Simulation summary

Crystal  Symmetry  measured  Method  Debye temperature from elastic constants [K]
hexagonal ScAlO3  P6_3/mmc  -  DFT-LDA  808.7
wurtzite AlSb  P6_3mc  AlSb (F-43m): Debye temperature 292 K  revPBE+D3(BJ)  287.4
rhombohedral ordered Al0.25In0.75P0.25Sb0.75  R3m  -  r²SCAN  241.6
trigonal Cd2ZnSeTe2  P3m1  -  GGA-PBEsol  185.1
cubic WTaFe2  Fm-3m  -  r²SCAN  320.4
In2BP2As  Imm2  -  MACE-MPA-0 (machine-learned potential)  282.2
monoclinic InGaS3  C2/m  -  GGA-PBEsol  258.1
NiMo  P4/mmm  -  GGA-PBEsol  452.5
rhombohedral LiBiO3  R3c  -  GGA-PBEsol  432.2
tetragonal Al5InN6  P4/mmm  -  GGA-PBEsol  928.9
trigonal Ga5AlAs6  P3m1  -  r²SCAN  358.0
tetragonal ReMoO6  P4/nmm  -  SevenNet-l3i5 (machine-learned potential)  493.8